Calculated properties

α-cristobalite SiO2(101) with 4.9 single silanols per nm², band of the torsion of CH3 bonded to C (mixed with the skeletal bend at N bonded to two C and Hf; 2 modes per cell) at the reacting site after the step O-H* + Hf(NEt2)4 → O-Hf(NEt2)3* + HNEt2, 1.6 nm² cell / DFT (PBEsol) (remark: not checked against measurements; the product may have lower forms; less sure, as it couples to atoms that were held; rough, from few k-points) / absolute IR intensity A per cell (E ∥ surface, both directions summed) 15 km/mol